Computed values

a-InGaZnO (In:Ga:Zn = 2:2:1), Zn atom (neighbours O at 1.98, 2.00, 2.01 and 2.19 Å; H at 1.66 Å; nearest metal Ga at 3.02 Å; 1.66 Å from the defect) at interstitial H (charge 0; as H on metal; nearest metals Zn at 1.7 Å, Ga at 1.9 Å, In at 2.9 Å, Ga at 3.1 Å and In at 3.1 Å) by HSE06 on r2SCAN geometries (remark: a learned potential made the glass; the structure isn't a minimum in HSE06; this form is never the stable one in HSE06) => integrated s spin density within the atom's PAW sphere -0.004 electrons, p-projected spin density integrated over the atomic PAW sphere 0.011 electrons, atomic d spin population ρd within the PAW radius 0.077 electrons
OH-terminated amorphous InGaZnO₄ (6.9 OH nm⁻²), surface In atom (bonded to 4 O, and to C of the adsorbate; 1.4 Å below the adsorbate-free surface's top heavy atom) beside reacted CO (turned into CHO2 (with OH from the slab, on In and Zn)), coverage 0.86 per nm² by HSE06 ΔSCF on r2SCAN+rVV10 geometries (remark: its lab check passed, but had no case like this; one small patch, and a learned potential made the glass; the surface is metastable, as it has a lower form; other products may be lower) => XPS chemical shift of In 3d5/2 from the substrate component 0.68 eV
a-InGaZnO (In:Ga:Zn = 1:3:6), O atom (bonded to 4 Zn; 2.93 Å from the defect) at an O vacancy (charge 0; the missing O was bonded to 1 Ga and 2 Zn; nearest metals Zn at 1.6 Å, Ga at 1.6 Å, Zn at 2.2 Å, Zn at 2.6 Å and Ga at 3.3 Å) by r2SCAN meta-GGA (remark: such values missed their lab check; a learned potential made the glass) => electric quadrupole coupling constant C_Q of the O-17 nucleus 2.34 MHz, η (EFG) 0.59
interface between SiO₂ and Si(001) in model 3, Si dangling bond (backed by three Si, a centre of the Pb family) with added F near the interface, 0.9 Å into the Si from interface 1 by r2SCAN meta-GGA (remark: one site in one model; the site was built around H, so may be tight; a lower structure may be missing; not checked against measurements) => fluorine binding energy at εF = ε_VBM(Si), taking interstitial F at a depth of 8.1 Å in Si as the reference (positive when binding is favourable) 2.46 eV, energy gained on trapping F from an interstitial site 8.1 Å deep in the Si with EF at Si midgap 2.84 eV, energy cost of moving the bound F to an interstitial site 8.1 Å into the Si when the Fermi level lies at the Si conduction band minimum (CBM) 2.85 eV
the gas-phase dissociative ionization e⁻ + ZnFCl → ZnF + Cl⁺ + 2 e⁻ by CCSD(T)//ωB97X-D3(BJ) (remark: not checked against measurements) => thermodynamic threshold energy at 0 K 17.35 eV
Ag (space group Fm3̄m), Cr solute atom at an Ag lattice site, coherent TB on (111), by r2SCAN meta-GGA => m_Cr at the fault-plane nearest site 4.04 μB, magnetic moment of Cr far from the fault 4.04 μB
initially bare CoSi2(111), ending in a Si-Co-Si trilayer, after adsorbing 3.6 H per nm², reaction H(g) → H(surface), 1.10 nm² cell by rev-vdW-DF2//r2SCAN+rVV10 (remark: not checked against measurements) => average ΔE of reaction over the coverage range from zero to the present coverage -2.92 eV
near-interface V_O, monoclinic HfO₂(001) on amorphous SiO₂, 3.4 Å into the amorphous SiO2 from interface 1, at a site bonded to 2 Si by HSE06 hybrid DFT (remark: one site in one model) => net spin moment, q = -2 0.00 μB, minimum Si–Si distance across the vacancy (q = -2) 6.57 Å
HfO₂ on Si(110) with an interfacial SiO₂ layer, model's 4 O atoms bonded to one Hf and one Si in the amorphous SiO2 on the channel's upper face in a stack by PBEsol on HSE06 geometries (remark: atoms' shifts narrowly missed their lab check; one small model of the interface) => average initial-state O 1s core-level shift relative to the mean binding energy inside the amorphous SiO₂ on the top surface of the channel -0.55 eV, minimum initial-state O 1s BE shift vs. the mean BE inside a-SiO₂ on the channel's top face -0.92 eV, max ΔBE_initial(O 1s) vs. the interior average of a-SiO₂ on the upper channel surface -0.36 eV
NTa (space group P6̄m2), Ag impurity, rich limits set by the pure elements or spontaneous vacancies, ignoring other compounds by RPBE on r2SCAN geometries (remark: the same calculation in r2SCAN missed its lab check; may not be converged with the cell's size; this route is in doubt) => activation energy for N-vacancy-mediated diffusion at equilibrium under Ta-rich conditions, referenced to the most stable site 9.54 eV, activation energy for N-vacancy-mediated diffusion at equilibrium under N-rich conditions, referenced to the most stable site 15.21 eV
the Σ37 (610)[001] symmetric tilt grain boundary in rock-salt MgO by DFT (PBEsol) (remark: not checked against measurements) => work of separation 0.97 J/m²
amorphous form of Ga₂O₃, O atom (bonded to 3 Ga; to 2 Ga without the defect; 3.43 Å from the defect) at an O vacancy (charge 0; the missing O was bonded to 3 Ga; nearest metals Ga at 1.3 Å, Ga at 1.7 Å, Ga at 2.4 Å, Ga at 3.3 Å and Ga at 3.7 Å) by r2SCAN meta-GGA (remark: such values missed their lab check; a learned potential made the glass) => electric quadrupole coupling constant C_Q of the O-17 nucleus 4.91 MHz, η (EFG) 0.45
B-doped wurtzite AlN with B on 8.33% of cation sites, stress-free, one quasi-random Al44B4N48 cell, single domain by r2SCAN+rVV10 (remark: not checked against measurements) => elastic constant C11 424 GPa, elastic constant C12 144 GPa, elastic constant C13 113 GPa, elastic constant C33 396 GPa, elastic constant C44 128 GPa
a single Cu adatom on Ir(111) under 1.5% of biaxial compression by DFT (PBEsol) (remark: not checked against measurements) => Ea for hopping along the fast-diffusion direction 0.155 eV
bond scission of adsorbed HN(CH₃)₂ that gives N(CH₃)₂* and H* on ruthenium (0001) by r2SCAN+rVV10//rev-vdW-DF2 (remark: the same calculation in rev-vdW-DF2 missed its lab check) => Ea from the adsorbed reactant 1.20 eV, transition-state energy referenced to the vapor-phase reactant -0.41 eV
zinc-blende AlP, Niᵢ, with the pure elements as reservoirs by rev-vdW-DF2 with HSE06 band edges (remark: a lower state may be missing; not checked against measurements) => defect formation enthalpy with the Fermi energy at midgap 0.87 eV, favoured charge state with the Fermi energy at the middle of the band gap 0.00 e